First-principles data

formula & space group & functional & energy of formation [eV/atom] \\
\hline
V3GaN & Cmcm & DFT (r2SCAN) & -0.77 \\
cubic RbBePO$_{4}$ & F-43m & DFT (r2SCAN) & -2.66 \\